## niobium disilicide (NbSi2) (space group P6222), Rh_i center
optB86b-vdW on r2SCAN geometries results
remark: not checked against measurements
Rh defect formation energy (reference: elemental bulk Rh): 1.89 eV

## ZnInGaO4 (space group R3m), Se on O's site, ordered model, (1 Ga + 3 Zn)-coordinated O site, neutral, 1e20 defects/cm³
PBEsol (partly with r2SCAN force constants) + T-matrix and Boltzmann transport results
remark: the same calculation in r2SCAN missed its lab check; the real, disordered material conducts heat much less well
phonon thermal conductivity parallel to the c-axis at T = 300 K: 14.1 W m-1 K-1